First-principles data

zinc-blende SiGe, (Hᵢ + P_Ge) complex, ordered alloy, ground-state structure in each charge state by DFT-r2SCAN (remark: not checked against measurements) => lowest principal value of the force dipole tensor at defect charge q = 0 (positive when it dilates the crystal) -1.5 eV, intermediate eigenvalue of the elastic dipole tensor in charge state 0 (positive for lattice expansion) -1.5 eV, maximum eigenvalue of the elastic dipole tensor P_ij for q = 0 (positive = expansive) 3.0 eV
θ-Al2O3 (C2/m), F on O's site next to a vacancy of O, in its lowest form at each charge by DFT-HSE06 (remark: not checked against measurements) => P_min (q = +1, E_F at VBM), lowest principal value of the elastic dipole tensor P_ij (P > 0 for expansion) -4.4 eV, P_2 (principal elastic dipole components ordered P_1 ≤ P_2 ≤ P_3, positive = expansive), q = +1, E_F = E_VBM -0.8 eV, largest principal value of the elastic dipole tensor in charge state +1 with the Fermi level at the VBM (positive for lattice expansion) 2.4 eV
Mo (molybdenum), (V_Mo + Zr_Mo) complex, lowest-energy state along the hop path by DFT-r2SCAN (remark: the same calculation in PBEsol missed its lab check) => lowest principal elastic dipole moment (positive sign: defect expands the lattice) -4.0 eV, intermediate principal elastic dipole component (sign convention: positive = expansive) 1.1 eV, largest principal value of the elastic dipole tensor (positive for lattice expansion) 1.1 eV
InGaZnO₄ (indium gallium zinc oxide) (P2/m), (V_O + V_O) complex, cations ordered, energetically most favourable configuration at each charge by DFT-r2SCAN (remark: not checked against measurements) => lowest principal value of the force dipole tensor at defect charge q = 0 (positive when it dilates the crystal) -18.2 eV, intermediate eigenvalue of the elastic dipole tensor in charge state 0 (positive for lattice expansion) -16.9 eV, maximum eigenvalue of the elastic dipole tensor P_ij for q = 0 (positive = expansive) -8.6 eV
Si (elemental silicon), (In_Si + Ga_Si) complex, ground-state configuration in each charge state by DFT-HSE06 => P_min (q = -1, E_F at VBM), lowest principal value of the elastic dipole tensor P_ij (P > 0 for expansion) 4.0 eV, P_2 (principal elastic dipole components ordered P_1 ≤ P_2 ≤ P_3, positive = expansive), q = -1, E_F = E_VBM 11.8 eV, largest principal value of the elastic dipole tensor in charge state -1 with the Fermi level at the VBM (positive for lattice expansion) 11.8 eV
AlN (aluminium nitride), (V_N + Si_Al) complex, ground-state configuration in each charge state by DFT-r2SCAN (remark: not checked against measurements) => lowest principal value of the force dipole tensor at defect charge q = 0 (positive when it dilates the crystal) -10.3 eV, intermediate eigenvalue of the elastic dipole tensor in charge state 0 (positive for lattice expansion) -10.3 eV, maximum eigenvalue of the elastic dipole tensor P_ij for q = 0 (positive = expansive) 9.9 eV
monoclinic HfO2 (P21/c), Pb on Hf's site, in its lowest form at each charge by DFT-HSE06 (remark: the supercell may bias an open shell's anisotropy; not checked against measurements) => P_min (q = +1, E_F at VBM), lowest principal value of the elastic dipole tensor P_ij (P > 0 for expansion) 3.4 eV, P_2 (principal elastic dipole components ordered P_1 ≤ P_2 ≤ P_3, positive = expansive), q = +1, E_F = E_VBM 7.4 eV, largest principal value of the elastic dipole tensor in charge state +1 with the Fermi level at the VBM (positive for lattice expansion) 10.9 eV
cuprite (dicopper oxide), (Hᵢ + Hᵢ) complex, ground-state configuration in each charge state by DFT-HSE06 (remark: the supercell may bias an open shell's anisotropy; not checked against measurements) => P_min (q = +1, E_F at VBM), lowest principal value of the elastic dipole tensor P_ij (P > 0 for expansion) 10.3 eV, P_2 (principal elastic dipole components ordered P_1 ≤ P_2 ≤ P_3, positive = expansive), q = +1, E_F = E_VBM 11.6 eV, largest principal value of the elastic dipole tensor in charge state +1 with the Fermi level at the VBM (positive for lattice expansion) 13.7 eV